We ran r²SCANh on PdS2O5 (#15) (under biaxial strain of +2.4% in the (010) plane, other dimensions fixed) and found that its calculated band gap E_g is 2.05 eV.

When Pd6Cu2B (#225) (in the Pd6Ag2B lattice) is calculated with HSEsol, the calculated band gap E_g is 0.00 eV.

When TaNiSi2 (#63) is calculated with optB86b-vdW, the calculated band gap E_g is 0.00 eV.

We ran r²SCAN0 on CaBr2 (R-3m) and found that its calculated band gap E_g is 6.83 eV.

We ran SCAN on Bi2AlS4I (#12) (under biaxial strain of +2% in the (001) plane, other dimensions fixed) and found that its calculated band gap E_g is 1.54 eV.

When ordered Cd0.75Zn0.25Se (#12) is calculated with DFT (PBEsol), the calculated band gap E_g is 0.00 eV.

We ran DFT (PBEsol) on La4AgS7 (C2/m) (-1.2% biaxial strain in the (010) plane) (remark: doubtful: a missing or small moment may come from starting with too little spin, or none) and found that its calculated band gap E_g is 0.00 eV.

We ran SCAN on ordered AuAlS1.5Te0.5 (#5) and found that its calculated band gap E_g is 1.63 eV.

When SrLaZn2Si2 (#164) (ε_biax = +2.25% in the (0001) plane) is calculated with sX-LDA, the calculated band gap E_g is 0.00 eV.

We ran HSE06 hybrid DFT on Sr4NbSb3O14 (Cm) and found that its calculated band gap E_g is 2.33 eV.

When CN (#58) is calculated with HSE06 hybrid DFT, the calculated band gap E_g is 5.23 eV.

In experiments on YTe (Fm-3m), the band gap is 0 eV (a metal, no gap). We ran r2SCAN meta-GGA on B1 YTe and found that its calculated band gap E_g is 0.00 eV.